Simulation summary

hybrid DFT (HSE06) gives a tantalum atom occupying a hafnium lattice site in monoclinic HfO<sub>2</sub> (space group No. 14) (charge 0, spin 1/2, about C1 symmetry, nucleus: Hf with 7 O at 2.05 to 2.25 Å, 3.44 Å from the atom with the most spin) (remark: hardly checked against measurements for such a metal; the isotropic part lacks core polarization) an isotropic ¹⁷⁷Hf hyperfine coupling a of 9.51 MHz and an axial ¹⁷⁷Hf hyperfine coupling b (A∥ = a + 2b) of 0.29 MHz.